Calculated properties

Formula; Symmetry; System; Functional; Remark; Result
gas-phase reaction GaF3(C2H4) → GaF3 + C2H4; -; -; ωB97M-V//PBE0-D3(BJ); this method missed its lab check; "BDE at 298 K 67.9 kJ mol⁻¹; Gibbs free energy of reaction at 298 K and 1 bar 31 kJ mol⁻¹; Gibbs free energy of reaction at 500 K and 1 bar 5 kJ mol⁻¹; Gibbs free energy of reaction at 700 K and 1 bar -21 kJ mol⁻¹"
polar Pca2₁ HfO2 with cation-site fractions of 6.25% La and 6.25% Nb; -; zero stress, single Hf28La2Nb2O64 SQS cell, homogeneous polarization switching with polar and spacer layers interchanged; HSE06 on r2SCAN+rVV10 geometries; "not checked against measurements; may be too low, as this method's own top may lie elsewhere; another path to the same state is lower"; energy barrier for polarization reversal 24.9 meV per formula unit
otherwise passivated Si(001)-(2×1):Cl surface; -; reaction SiF4(g) → SiF3* + F* (dissociative adsorption) at the two atoms of one dimer (bare Si and bare Si), slab area 2.36 nm² per cell; transition-state theory on HSE06-D3(BJ)//r2SCAN+rVV10 with a ωB97M-V cluster correction; r2SCAN+rVV10 missed its lab check on barriers; "log10 k for the surface reaction of the adsorbed reactant (k in s⁻¹, 800 °C) 9.3; log10 k for the surface reaction of the adsorbed reactant (k in s⁻¹, 1000 °C) 9.6"
N_O defect in amorphous InGaZnO4; -; host O site with Ga/Zn/In/In neighbours originally at 1.90/2.13/2.18/2.25 Å; HISS; "a learned potential made the glass; not checked against measurements, and a related check on crystals missed; one site in one model"; "transition level ε(+/−) measured down from the CBM 1.45 eV; transition level ε(+/−) measured from the VBM 2.04 eV"
amorphous mixed oxide of indium, gallium and zinc in the atomic proportions 4:1:1; -; "In atom (bonded to 6 O and 1 H; to 7 O without the defect; 2.45 Å from the defect) at interstitial H (charge -1; as H on metal; nearest metals In at 1.9 Å, In at 2.2 Å, In at 2.5 Å, In at 2.6 Å and Zn at 3.2 Å)"; HSE06 on r2SCAN geometries; "such values missed their lab check, which had only other elements; a learned potential made the glass; usually not the lowest form at this charge; includes a lasting rearrangement of the glass"; ¹¹⁵In quadrupole coupling C_Q (eQV_zz/h) -145 MHz
Al(N(CH3)3) dissociation to Al + N(CH3)3 (all species adsorbed on W(110)); -; -; harmonic transition-state theory on r2SCAN+rVV10//rev-vdW-DF2; "the same calculation in rev-vdW-DF2 missed its lab check on barriers; the barrier may be too low, as DFT didn't follow the whole path"; "log10 of the forward rate constant in s⁻¹ at 200 °C 1.1; log10 of the forward rate constant in s⁻¹ at 300 °C 3.2; log10 of the forward rate constant in s⁻¹ at 400 °C 4.7; common logarithm of the rate constant of the back reaction in s⁻¹ per site, at 300 °C and unit coverages 6.9"
the reaction Sc(C2H4)Cp2* → ScCp2* + C2H4* on Al/Sc-terminated Al3Sc(111); -; -; r2SCAN+rVV10//rev-vdW-DF2; "the same calculation in rev-vdW-DF2 missed its lab check; an earlier saddle may be higher; no saddle was found on the path"; proposed-path barrier height above the adsorbed initial state 0.16 eV
vacancy of Hf beside a vacancy of S in free-standing monolayer 1T-HfS2; -; -; rev-vdW-DF2; not checked against measurements; "formation energy when neutral (from hcp Hf and α-S) 7.82 eV; energy of formation when neutral, hafnium-rich environment 5.46 eV; energy of formation when neutral, sulfur-rich environment 3.10 eV"
the gas-phase ion-pair formation e⁻ + WI → W⁺ + I⁻ + e⁻; -; -; PBE0-D3(BJ)//ωB97X-D3(BJ); "not checked against measurements; includes a large, rough spin-orbit shift"; thermochemical threshold at 0 K 7.75 eV
Si3≡Si• dangling bond near the HfO2/Si(001) interface; -; at a depth of 0.6 Å in Si, measured from interface 1 between its upper (001) face and HfO2; HISS; "one site in one model; shallow levels aren't counted; a nearby site is lower; a lower state of another sort isn't counted"; "stable defect charge at E_F − E_V = 0, with E_V that of Si 1 e; thermodynamically stable charge state for E_F at the Si CBM -1 e"
YAu2Si2; I4/mmm; -; TASK; not checked against measurements; "spin-summed Fermi surface area 17.1 Å⁻²; ⟨v_F⟩ 9.55 ×10⁵ m/s; density of states at the Fermi level 0.226 states/(eV atom)"
gas-phase dissociative ionization e⁻ + Ru(allyl)(CO) → Ru(allyl)⁺ + CO + 2 e⁻; -; -; PBE0-D3(BJ)//ωB97X-D3(BJ); not checked against measurements; thermochemical threshold at 0 K 8.82 eV
bare (0001) face of cobalt; -; "reaction Ru(tmm)(CO)3 → Ru(tmm)(CO)2* + CO* (Ru(tmm)(CO)3 = tricarbonyl(trimethylenemethane)ruthenium) at a full inhibitor layer of ethanol (bound by EtOH → C2H5O* + ½ H2; 5.4 per nm²), less one molecule per cell,, 1.47 nm² slab cell, gas phase at 10 Pa"; transition-state theory on optB88-vdW//r2SCAN+rVV10; "not checked against measurements; from a constrained structure, not a true saddle; the product can fall back, so it assumes a further step that takes 1 s; the reference layer relaxed to a lower form; the top may be a constrained point on the way into the layer; with estimated vibrations"; "log10 of the net rate per site in s⁻¹ at 150 °C, for this reaction in the absence of competing ones -10.9; log10 of the net rate per site in s⁻¹ at 250 °C, for this reaction in the absence of competing ones -11.7; log10 of the net rate per site in s⁻¹ at 350 °C, for this reaction in the absence of competing ones -12.3"
isolated slab with 6 metal-atom layers built from bulk P21/c HfO2 in the (-111) orientation; -; 2 substitutional Nd (surface-layer Hf site) and 1 V_O per 44 Å² supercell, clean slab; PBEsol on r2SCAN+rVV10 geometries; not checked against measurements; "solution energy (taking up hexagonal Nd2O3 and giving off monoclinic HfO2) -0.483 eV per Nd; vacuum-level offset of the doped film minus that of the undoped film (dopant-side face relative to the opposite face) -1.37 eV"
CCHCHCHCCH2CH2CO on the (111) surface of rhodium; -; -; rev-vdW-DF2; -; "q_Bader(ads) -0.71 e; change in work function due to adsorption of one adsorbate per 1.01 nm² -1.07 eV; highest harmonic vibrational frequency of the adsorbate 3058 cm-1"
gaseous ClO2⁻; -; singlet, anion of: chlorine dioxide; ωB97X-D3(BJ); -; "Cl partial atomic charge (Hirshfeld) 0.09 e; Hirshfeld charge on each O atom -0.54 e"
the gas-phase reaction HfCl4 + HOSiH2OSiH2OH → Hf(OSiH2OSiH2OH)Cl3 + HCl; -; "second reactant: a molecular model of a pair of neighbouring silanols; surface modeled: silica"; ωB97X-D3(BJ); the new group bends back onto the metal, which a surface may not allow; "length of the new hafnium–oxygen bond in the first reaction product 1.93 angstrom; Mayer bond order (MBO) of the newly formed Hf–O bond in the first product 1.04; length of the new hydrogen–oxygen bond in the first reaction product 0.97 angstrom; Mayer bond order (MBO) of the newly formed H–O bond in the first product 0.90; first product's Hirshfeld charge on hafnium 0.69 e"
Rh(CH2CHCH2)2 on Al/Rh-terminated RhAl(110); -; -; r2SCAN+rVV10//rev-vdW-DF2; the same calculation in rev-vdW-DF2 missed its lab check; reaction energy of formation from solid rhodium, gaseous CH4 and gaseous H2 5.40 eV
gaseous tris(N,N'-diisopropylformamidinato)indium (In(iPr-fmd)3); -; In atom (bonded to 6 N), gas phase, single molecule; PBEsol ΔSCF on r2SCAN+rVV10 geometries; "its lab check passed, but lacked some of these elements; its calibration, in a metal, may not carry over"; In 3d5/2 binding energy (referenced to the vacuum level, calibrated to one measured line) 449.13 eV
hydroxylated m-HfO2(-111) with terminal and bridging OH coverages of 2.3 and 2.3 nm⁻²; -; "surface Hf atom (bonded to 6 O, and to N of the adsorbate; 1.7 Å below the adsorbate-free surface's top heavy atom; one of 2 alike) beside the adsorbed product of the step O-Hf(NEtMe)3* → O-Hf(NEtMe)(NMeCHMe)* + HNEtMe (earlier: Hf(NEtMe)4 binds at O-H and loses NEtMe as HNEtMe), surface concentration Γ = 0.76 nm⁻²"; PBEsol ΔSCF on r2SCAN+rVV10 geometries; "its lab check passed, but had no case like this; the product may have lower forms; less sure, as electrons probably drifted into a level that the hole pulls down; less sure for a transition metal in a compound"; hafnium 4f7/2 core-electron binding energy shift (ΔCEBE) from the same level in the substrate -0.19 eV
RuH(PF2)(PF3)(a) → Ru(PF2)(PF3)(a) + H(a) on the Ru(0001) facet; -; -; r2SCAN+rVV10//rev-vdW-DF2; this method puts whole depositions too far uphill; reaction energy at infinite separation of the adsorbed species -0.36 eV
gaseous CF2=CFCH=CH2; -; name: 1,1,2-trifluoro-1,3-butadiene; ωB97X-D3(BJ); -; "carbon–hydrogen bond length 1.083 angstrom; minimum bond length d_min(C–C) 1.329 angstrom; longest C–C bond 1.455 angstrom; r_min(C–F bond) 1.321 angstrom; longest bonded C–F distance 1.346 angstrom"
ZrHfO4; Pc, No. 7; H interstitial paired with a H interstitial, orthorhombic (polar), alternately stacked (001) planes of Hf and Zr, defect charge 0, C1 point symmetry; RPBE at r2SCAN's lattice; -; d(H–H) at the defect 0.751 angstrom
V_O near the SiO2/GaN interface on the polar faces of GaN; -; GaN(000-1)/a-SiO2, N face, interface 2, 2.7 Å into a-SiO2, site coordinated by 2 Si, Fermi energy at the GaN valence-band edge, vs. O2 molecules; HSE06; "one site in one model; not checked against measurements"; "formation energy (q = +1) 3.17 eV; formation energy (q = 0) 5.67 eV"
CoCp adsorbed on Co/Si-terminated CoSi(100); -; -; r2SCAN+rVV10//rev-vdW-DF2; "the same calculation in rev-vdW-DF2 missed its lab check; the slab's lower magnetic state isn't used"; reaction energy of formation from solid cobalt, gaseous CH4 and gaseous H2 5.01 eV
gas-phase dissociation TiMeCl2⁺ → TiMeCl⁺ + Cl; -; -; ωB97M-V//ωB97X-D3(BJ); not checked against measurements; dissociation energy at 0 K 3.68 eV
reaction of Si(CH3)3(OSiF3) with H3PO4 in aqueous solution to form Si(OH)(CH3)3 and SiF3(OP(O)(OH)2); -; in pure water, 1 M undissociated molecules, continuum solvation only; LC-ωPBE-D3(BJ)/SMD//B3LYP-D4; checked against only a few measurements; free energy of reaction ΔG_r (T = 25 °C) 38.2 kJ mol⁻¹
dissociative electron attachment to gas-phase AsClBr2 yielding AsBr2⁻ + Cl; -; -; r2SCAN-D4//ωB97X-D3(BJ); "not checked against measurements; a ground state's spin is unsure"; thermochemical threshold at 0 K 1.37 eV
a-In-Ga-O (cation ratio In:Ga = 1:1); -; "O atom (of a hydroxyl; neighbours In at 2.24 Å (which has 6 O), In at 2.28 Å (5 O), In at 2.29 Å (6 O); H at 0.976 Å; 0.98 Å from the defect) at interstitial H (charge -1; as a hydroxyl; nearest metals In at 2.6 Å, In at 2.7 Å, Ga at 2.8 Å, In at 2.8 Å and In at 3.0 Å)"; HSE06 on r2SCAN geometries; "such values missed their lab check; a learned potential made the glass; the structure isn't a minimum in HSE06; metals trap two of the electrons, and in HSE06 such forms are almost never as stable as charge +1; includes a lasting rearrangement of the glass"; "nuclear quadrupole coupling constant C_Q of ¹⁷O -5.68 MHz; quadrupolar asymmetry 0.21"
one Al atom on free-standing monolayer 1H-MoS2 with a vacancy of one Mo and three of its S neighbours (cut from the upper face); -; -; r2SCAN+rVV10; this method missed its lab check; "E_bind at the most favourable binding site, free-atom reference, positive when bound 4.72 eV; ΔE at the most stable site vs. bulk Al -0.99 eV; energy of the lowest-energy site referenced to the adatom on the pristine sheet -3.15 eV"
monoclinic ZrO2; P2_1/c, No. 14; O interstitial paired with a Cl atom occupying an O lattice site, ground-state structure at each charge state q; HSE06; "the supercell may bias an open shell's anisotropy; not checked against measurements"; "(-1/-2) charge transition level above the VBM at -1.5% hydrostatic volume change 5.187 eV; (-1/-2) charge transition level above the VBM at +1.5% hydrostatic volume change 5.114 eV; thermodynamic transition level ε(-1/-2) relative to the valence band maximum under -2% biaxial strain in the (001) plane 5.278 eV; thermodynamic transition level ε(-1/-2) relative to the valence band maximum under +2% biaxial strain in the (001) plane 5.069 eV; ε(-1/-2) − E_VBM under [100] uniaxial stress at -1% strain 5.185 eV; ε(-1/-2) − E_VBM under [100] uniaxial stress at +1% strain 5.104 eV"
free-standing α-Al2O3(11-20) slab (corundum, R-3c) with 6 cation layers; -; indexed with a = 4.8 Å, b = 4.8 Å, c = 13.0 Å, 1 × (O → 2 F) per 36 Å² surface cell on each side; one-shot HSE06 on r2SCAN+rVV10 orbitals and geometries; "not checked against measurements; the k-mesh can miss a band edge"; E_vac − E_CBM(bulk) averaged over both faces 1.28 eV